compound & space group & case & method & remark & result \\
\hline
Bi$_2$HgF$_8$ & No. 12 & - & r²SCAN & - & volume 15.5 Å³/atom \\
Cs$_3$H$_2$Br & No. 164 & - & DD-RSH-CAM & - & calculated band gap 5.37 eV \\
TiCo7 & Fm-3m & - & PBEsol+SOC & doubtful & density of states within about 0.2 eV of the Fermi level 1.273 states/eV per atom; largest spin moment on one atom 1.656 μB; largest orbital moment on one atom, in size 0.076 μB \\
TaLuSe$_4$ & No. 13 & - & GGA-PBEsol & - & bulk modulus 69 GPa \\
Sn$_7$Ge$_3$Pb$_2$ & No. 156 & - & PET-MAD-S 1.6 (machine-learned potential) & - & formation energy 0.08 eV/atom \\
ZnCa$_2$Ba & No. 123 & - & GGA-PBEsol & - & elastic Debye temperature 195.8 K \\
Li$_3$TlKI$_5$ & No. 8 & - & HSE & - & formation energy -1.34 eV/atom \\
AgTi$_2$ & No. 139 & - & LDA & - & density of states within about 0.2 eV of the Fermi level 0.747 states/eV per atom; mean Fermi velocity 3.217 10⁵ m/s \\
TiTa$_2$C$_3$ & No. 71 & - & GGA-PBEsol & - & density of states within about 0.2 eV of the Fermi level 0.300 states/eV per atom; Drude plasma energy (mean over directions) 6.700 eV; resistivity times mean free path, ρλ (mean over directions) 8.693 10⁻¹⁶ Ω m² \\
AlZnIrTi & No. 216 & - & GGA-PBEsol & - & volume 14.1 Å³/atom \\
Cu$_2$ScSi$_2$ & No. 139 & - & r²SCAN & - & phonon-limited resistivity at 300 K 9.8 μΩ cm \\
Sc$_6$As$_2$PSe$_3$ & No. 12 & uniaxial strain ∥ [100]: +2.4% & r²SCAN & - & lowest optical phonon at the zone centre (negative if imaginary) 99.14 cm⁻¹ \\
YGe3 & Cmcm & +2% uniaxial strain along [010] & r²SCAN & - & lowest optical phonon at the zone centre (negative if imaginary) 61.15 cm⁻¹ \\
Sc$_2$CdSe$_4$ & No. 111 & - & GGA-PBEsol & - & volume 28.4 Å³/atom \\
ZrPdIn & Cmcm & - & LDA & - & calculated band gap 0.00 eV \\
Hf2Zr2C & P4/mmm & - & GGA-PBEsol & - & resistivity times mean free path, ρλ (along c) 10.91 10⁻¹⁶ Ω m²; Poisson's ratio (Hill average) 0.304; longitudinal speed of sound in a polycrystal 4.818 km/s; transverse speed of sound in a polycrystal 2.557 km/s; elastic Debye temperature 320.2 K \\